Computed values

- GeNa2S3 (Pnma), gap: HSE06, wavelength: 589, thickness: 500: an independent-particle absorption spectrum (r2SCAN, shifted to HSE06's gap) theoretical optical absorption edge minus bandgap 0.43 eV, real part of the complex refractive index at 589 nm 2.18, birefringence at 589 nm 0.140
- BBe2CuS4 (Pna21): hybrid DFT (HSE06) ΔEf -0.8 eV atom⁻¹